{"formula": "reaction IrF* → Ir* + F* on Al/Ir-terminated IrAl(110) precovered with 15.6 Al per nm²", "case": "A = 1.02 nm²", "xc": "optB88-vdW//rev-vdW-DF2", "remark": "this method puts whole depositions too far uphill; the surface itself rearranges", "energy of reaction with all species adsorbed separately [eV]": -0.87}
{"formula": "bixbyite In2O3", "sg": "Ia-3", "case": "Hf on In's site next to interstitial F, charge +1, spin 1/2, on the In site with 6 O at a mean 2.19 Å, about C1 symmetry, nucleus: In with 6 O at 2.09 to 2.23 Å, 2.13 Å from the atom with the most spin", "xc": "r²SCAN on HSE06 geometries", "remark": "a lower, rearranged state exists", "¹¹⁵In nuclear quadrupole coupling constant [MHz]": 127, "Voronoi spin population of the atom [electrons]": -0.005}
{"formula": "GaSe-prototype AlSe (one layer) over a polar α-In₂Se₃-prototype Ga₂Se₃ monolayer", "case": "1×1 on 1×1 supercells, polar layer strained to fit, its dipole pointing away from the GaSe-type AlSe on its sixfold side", "xc": "HSE06 on r²SCAN+rVV10 geometries", "remark": "not checked against measurements", "vacuum-aligned VBM (upper-side vacuum as zero, at 0.29 of the Γ-to-K path) [eV]": -6.242, "layer 1 character of the valence-band maximum (bottom layer = 1) [%]": 15, "layer 2 character of the valence-band maximum (bottom layer = 1) [%]": 85, "M-valley conduction band edge E_c relative to the vacuum level on the upper side [eV]": -4.610, "share of the CBM partial charge density in layer 1 from the bottom [%]": 98, "share of the CBM partial charge density in layer 2 from the bottom [%]": 2}
{"formula": "otherwise adsorbate-free AlAs(110)", "case": "reaction AsH3(g) + Cl* → AsH2* + HCl(g) (exchange with a surface group; the molecule's H atom bonds to the surface group's Cl atom, and the rest of the molecule stays on the surface) at a surface Al atom, adsorbate on an adjacent As: H, cell area: 1.36 nm²", "xc": "r²SCAN+rVV10", "remark": "not checked against measurements", "ΔE_ads of the pre-reaction complex (negative when bound) [eV]": -1.05, "reaction energy with reactants and products at infinite separation [eV]": 1.32, "pre-desorption reaction energy E_rxn (vs. separated reactants) [eV]": 0.75, "ΔE for desorption of the volatile product [eV]": 0.57}